Simulation summary

compound  system  theory  shortest In_ads–Cu_surf bond distance [Å]
TMIn adsorbed on the clean Cu(100) surface  coverage 0.99 per nm², reacted: split into InCH3 (on Cu) and 2 × CH3 (on Cu), 2 In-C bonds opened  rev-vdW-DF2  2.54